Simulation summary

Q: What does r2SCAN on r2SCAN+rVV10 geometries give for a surface Ga atom (bonded to 4 N; 2.6 Å below the surface's top heavy atom; one of 6 alike) of GaN(10-10), with one OH on each top Ga and one H on each top N?
A: The Bader charge of Ga (ground state) is 1.63 e and the Bader charge of Ga (with the core hole, counting its charge) is 1.97 e.

Q: What does r2SCAN give for the Sb–Ga complex (Sb_Sn–Ga_Sn) in rutile SnO2 (charge 0, atom: Ga with 6 O at 1.99 to 2.08 Å, part of the defect)?
A: The Bader charge of Ga (ground state) is 2.02 e.

Q: What does r2SCAN give for an extra Ga atom in amorphous Si2N2O (charge +1, mean over cells) (remark: a learned potential made the glass)?
A: The Bader charge of Ga (at the transition state of migration) is 0.77 e, the net spin moment (at the transition state of migration) is 0 μB, the distance from Ga to its nearest atom (at the transition state of migration) is 2.07 Å and the strain energy of the glass (at the transition state of migration) is 1.86 eV.

Task: estimate the r2SCAN result for the vacancy–C complex (V_O–C_O) in monoclinic Ga2O3 (charge -2, on the O site with 3 Ga at 1.84 to 1.94 Å and the O site with 4 Ga at 1.87 to 2.07 Å, atom: Ga with 4 O at 1.92 to 2.28 Å and 1 C at 1.93 Å, 1.9 Å from the defect).
Answer: Bader charge of Ga (ground state) 1.65 e and change in the Bader charge of Ga (from the perfect crystal) -0.35 e